At the DFT (r2SCAN) level, Cr2MnGaN (chromium manganese gallium nitride) (space group No. 25) shows a number of electrons in occupied 3d states per Cr atom of 4.9, an occupied Cr 3d band centre relative to E_F of -2.42 eV, a number of electrons in occupied 3d states per Mn atom of 5.5, an occupied Mn 3d band centre relative to E_F of -3.22 eV, a number of electrons in occupied 4s states per Ga atom of 1.3 and an occupied Ga 4s band centre relative to E_F of -7.37 eV.
According to DFT (r2SCAN), PrAu3Al7 (space group R-3c) has a number of electrons in occupied 5d states per Pr atom of 2.5, an occupied Pr 5d band centre relative to E_F of -2.53 eV, a number of electrons in occupied 5d states per Au atom of 9.5, an occupied Au 5d band centre relative to E_F of -6.02 eV, a number of electrons in occupied 3p states per Al atom of 2.2 and an occupied Al 3p band centre relative to E_F of -3.71 eV.
At the r²SCAN+rVV10 level, C3H7KN8O4 (space group No. 2) shows a number of electrons in occupied 3p states per K atom of 6.0, an occupied K 3p band centre relative to the VBM of -11.49 eV, a number of electrons in occupied 2p states per C atom of 2.0, an occupied C 2p band centre relative to the VBM of -6.48 eV, a number of electrons in occupied 2p states per O atom of 4.8 and an occupied O 2p band centre relative to the VBM of -3.96 eV.
At the r²SCAN+rVV10 level, C6H5O3N (space group No. 4) shows a number of electrons in occupied 2p states per C atom of 2.6, an occupied C 2p band centre relative to the VBM of -5.44 eV, a number of electrons in occupied 1s states per H atom of 0.6, an occupied H 1s band centre relative to the VBM of -6.59 eV, a number of electrons in occupied 2p states per O atom of 4.7 and an occupied O 2p band centre relative to the VBM of -3.18 eV.